| compound | symmetry | case | functional | remark | top optical phonon [cm⁻¹] |
|---|---|---|---|---|---|
| Hf2Ta2CN3 | Pmmm | - | PET-MAD-S 1.6 (machine-learned potential) | without LO-TO splitting | 654 |
| V2AlC MAX phase | - | uniaxially strained by +4.5% along [1-100], zero transverse strain | DFT-PBEsol | without LO-TO splitting | 713 |
| monoclinic HfMo2O8 | C2/c | +1% (001) biaxial strain | PET-MAD-S 1.6 (machine-learned potential) | without LO-TO splitting | 976 |
| BaAg2Se2 | P-3m1 | constrained to the SrAg2Se2 lattice | DFT-PBEsol | without LO-TO splitting | 180 |
| HfGeTe | P4/nmm | - | DFT-HSE06 | without LO-TO splitting | 215 |
| CrNi2Ag | P4/mmm | at a pressure of 5 GPa | DFT-PBEsol | without LO-TO splitting | 318 |
| Cs2AuAs | Cmcm | at a pressure of 2 GPa | DFT-r2SCAN | without LO-TO splitting | 213 |
| ZnInAlS4 | I-4 | -3% (100) biaxial strain | DFT-PBEsol | without LO-TO splitting | 457 |
| Al3GaO6 | Pc | uniaxially strained by +2% along [010], zero transverse strain | DFT-PBEsol | without LO-TO splitting | 735 |
| Mg3CdTe4 | P-43m | -0.5% uniaxial strain along [111] | DFT-r2SCAN | without LO-TO splitting | 271 |
| Na2TlPO4 | I-42m | - | DFT-r2SCAN | without LO-TO splitting | 979 |
| AgHg2GaTe4 | I-42m | - | SG4 | without LO-TO splitting | 195 |
| ZrV4W | F-43m | - | DFT-PBEsol | without LO-TO splitting | 353 |
| Mo3Ir | Pm-3n | at 7.5 GPa | DFT-HSE06 | without LO-TO splitting | 232 |
| CsTiO6I | P312 | (0001)-plane biaxial strain: -3%, cell clamped out of plane | DFT-PBEsol | without LO-TO splitting | 696 |
| YVOSe2 | C2/m | at a pressure of 5 GPa | DFT-PBEsol | without LO-TO splitting | 493 |